DFT results

[r2SCAN on r2SCAN+rVV10 geometries] H/Ru(0001) (1 ML, fcc hollow), F atom (in C4HF6; bonded to C; F-C 1.31 Å; one of 2 alike) of reacted hexafluorobutadiene (turned into C4HF6 (with H from the slab, on Ru)), surface coverage 0.99 nm⁻² (remark: other products may be lower): atoms-in-molecules (AIM) charge on F in the ground state = -0.65 e, Q_Bader of F (final state, incl. core-hole charge) = 0.05 e, number of electrons gained by the adsorbate on core-hole formation from Bader analysis, which overestimates the charge transfer = 0.47, spread of initial-state F 1s binding-energy shifts over like sites (maximum minus minimum) = 0.07 eV